Calculated properties

crystal, space group, system, method, remark, result
amorphous oxide of In and Ga in the atomic ratio 1:5, -, "O atom (neighbours Ga at 1.85 Å (which has 5 O), In at 2.04 Å (6 O), In at 2.24 Å (6 O)), quenched sample no. 2, free of defects", LAK ΔSCF on r2SCAN geometries, not checked against measurements; a learned potential made the glass, O 1s XPS binding energy shift vs. the mean over O atoms in the defect-free film -0.87 eV
bare Rh(111), -, "O atom (bonded to 3 Rh of the surface) of reacted RuO4 (split into O3Ru (on Rh) and O (on Rh)), coverage 1.01 per nm²", RPBE ΔSCF on r2SCAN+rVV10 geometries, not checked against measurements; other products may be lower, "chemical shift of the oxygen 1s binding energy relative to oxygen bonded to ruthenium in RuO₄ vapour, corrected by adding the work function of the adsorbate-free surface -4.21 eV"
amorphous In-Zn oxide (In:Zn = 1:1), -, "O atom (of a hydroxyl; neighbours Zn at 2.02 Å (which has 4 O), In at 2.21 Å (6 O), Zn at 2.27 Å (5 O); H at 0.990 Å; 0.99 Å from the defect) at interstitial H (charge +1; as a hydroxyl; nearest metals Zn at 2.4 Å, In at 2.5 Å, Zn at 2.6 Å, In at 2.6 Å and In at 2.7 Å)", LAK ΔSCF on r2SCAN geometries, "a learned potential made the glass; without the cell's charged background, about 0.2 eV higher per unit of positive charge", O 1s XPS binding energy shift vs. the mean over O atoms in the defect-free film 1.34 eV
SiO2 on Si0.75Ge0.25(001) strained to Si, -, O atom (bonded to 2 Si at 1.65 to 1.66 Å with an angle of 148°; 3.7 Å from the defect's centre; 0.2 Å into the Si0.75Ge0.25 from the interface) at interstitial H (charge -1; 3.4 Å into the Si0.75Ge0.25 from the interface) in a stack, HSE06 ΔSCF, atoms' shifts narrowly missed their lab check; one small model of the interface; the alloy is an ordered stand-in, defect-induced shift in the O 1s binding energy of the same atom -0.36 eV
monoclinic IGZO, "P2/m, No. 10", "In-on-Ga antisite defect, Ga and Zn ordered in rows, charge 0, atom: O with 4 In at 2.08 to 2.22 Å, 2.1 Å from the defect", HSE06 ΔSCF on r2SCAN geometries, such values missed their lab check, O 1s binding energy shift with respect to the corresponding site in the pristine bulk 0.08 eV; O 1s core-level binding energy shift relative to the average over O sites in the perfect crystal -0.02 eV
corundum (aluminum oxide), -, "complex formed by the H interstitial and Hf incorporated on the Al sublattice, charge 0, atom: O with 3 Al at 1.85 to 1.94 Å and 1 Hf at 2.01 Å, 2.0 Å from the defect", HSE06 ΔSCF on r2SCAN geometries, such values missed their lab check, O 1s core-level shift relative to the perfect crystal 0.05 eV
monoclinic hafnia, -, "complex formed by an O vacancy and C incorporated on the O sublattice, charge 0, on the O site with 3 Hf at 2.04 to 2.14 Å and the O site with 4 Hf at 2.14 to 2.25 Å, atom: O with 4 Hf at 2.03 to 2.28 Å, 4.1 Å from the defect", PBEsol ΔSCF on r2SCAN geometries, such values missed their lab check, O 1s binding energy shift with respect to the corresponding site in the pristine bulk 0.39 eV; O 1s core-level binding energy shift relative to the average over O sites in the perfect crystal 0.63 eV
bare NiAl (110) substrate, -, "O atom (bonded to C; one of 4 alike) of intact adsorbed Mo(CO)6, θ = 1.08 nm⁻²", RPBE ΔSCF on r2SCAN+rVV10 geometries, "not checked against measurements; at best metastable, as a reacted form is lower", O 1s XPS chemical shift (work function of the adsorbate-free surface added) from O bound to C in gas-phase molybdenum hexacarbonyl -2.29 eV
bare Ru(0001), -, "O atom (in C2H3O; bonded to C, and to Ru of the surface) of reacted MeCHO (split into C2H3O (on Ru) and H (on Ru)), coverage 0.99 per nm²", PBEsol ΔSCF on r2SCAN+rVV10 geometries, not checked against measurements; other products may be lower, "core-level O 1s binding-energy shift (relative to O bonded to C in gaseous MeCHO, after adding the adsorbate-free surface's work function) -2.37 eV"
rutile TiO2, P42/mnm, "interstitial H, charge +1, atom: O with 1 H at 0.98 Å and 3 Ti at 2.11 to 2.13 Å, 1.0 Å from the defect", HSE06 ΔSCF on r2SCAN geometries, such values missed their lab check; r2SCAN's shift here is within 25% of that measured for like bonds, O 1s core-level shift relative to the perfect crystal 1.73 eV
(001)Si/SiO₂ structure (model no. 3), -, "O atom (bonded to 2 Si at 1.62 to 1.68 Å with an angle of 118°; 3.7 Å from the defect's centre; 0.5 Å into the Si from the interface) at a Si dangling bond (backed by three Si, a centre of the Pb family) with added F (charge 0; 0.5 Å into the Si from the interface) in a stack", r2SCAN ΔSCF on HSE06 geometries, atoms' shifts narrowly missed their lab check; one small model of the interface; includes this model's interface dipole, core-level shift (CLS) of O 1s from its mean binding energy inside the pristine (defect-free) amorphous SiO₂ -1.60 eV
a-In–Ga–Zn–O with cation ratio In:Ga:Zn = 2:1:3, -, "O atom (neighbours Ga at 1.92 Å (which has 5 O), Zn at 1.98 Å (5 O), Zn at 1.98 Å (4 O), Ga at 2.14 Å (4 O); 2.7 Å from the defect) at an O vacancy (charge 0; the missing O was bonded to 1 In, 1 Ga and 2 Zn; nearest metals Ga at 1.7 Å, In at 1.9 Å, Zn at 2.0 Å, Zn at 2.6 Å and Ga at 2.8 Å)", LAK ΔSCF on r2SCAN geometries, not checked against measurements; a learned potential made the glass; it may ionize in a larger cell, O 1s XPS binding energy shift vs. the mean over O atoms in the defect-free film -0.21 eV
"Ir(111), with a quarter layer of O in fcc hollows (2×2)", -, "O atom (bonded to Mo, and to Ir of the surface) of intact adsorbed MoO2Cl2, coverage 0.98 per nm²", RPBE ΔSCF on r2SCAN+rVV10 geometries, not checked against measurements; a bond of the surface opens, "chemical shift of the oxygen 1s binding energy relative to oxygen bonded to molybdenum in MoO₂Cl₂ vapour, corrected by adding the work function of the adsorbate-free surface -2.94 eV"
a-In–Ga–Zn–O with cation ratio In:Ga:Zn = 1:3:6, -, "O atom (of a hydroxyl; neighbours Ga at 1.89 Å (which has 3 O), Ga at 1.95 Å (4 O); H at 0.988 Å; 0.99 Å from the defect) at an O vacancy holding two H (charge +2; as one H on metal and a hydroxyl; the missing O was bonded to 1 Ga and 3 Zn; nearest metals Ga at 1.7 Å, Zn at 2.0 Å, Zn at 2.1 Å, Zn at 2.4 Å and Ga at 3.3 Å)", r2SCAN ΔSCF, "a learned potential made the glass; includes a lasting rearrangement of the glass; without the cell's charged background, about 0.2 eV higher per unit of positive charge", O 1s XPS binding energy shift vs. the mean over O atoms in the defect-free film 1.89 eV
a-In–Ga–Zn–O with cation ratio In:Ga:Zn = 1:1:2, -, "O atom (of a hydroxyl; neighbours Zn at 2.06 Å (which has 5 O), Zn at 2.12 Å (5 O), In at 2.20 Å (5 O); H at 0.995 Å; 1.0 Å from the defect) at interstitial H (charge -1; as a hydroxyl; nearest metals In at 2.5 Å, In at 2.6 Å, Zn at 2.6 Å, Zn at 2.8 Å and In at 2.9 Å)", r2SCAN ΔSCF, "a learned potential made the glass; metals trap two of the electrons, and in HSE06 such forms are almost never as stable as charge +1; without the cell's charged background, about 0.2 eV higher per unit of positive charge", O 1s XPS binding energy shift vs. the mean over O atoms in the defect-free film 0.43 eV
amorphous Al₂O₃/amorphous SiO₂ heterostructure, -, O atom (bonded to 2 Si at 1.61 to 1.62 Å with an angle of 161°; 6.2 Å into the amorphous SiO2 from the interface) in a stack, r2SCAN ΔSCF on HSE06 geometries, atoms' shifts narrowly missed their lab check; one small model of the interface; includes this model's interface dipole, E_B − ⟨E_B⟩ for O 1s (average taken inside the amorphous Al₂O₃) 0.50 eV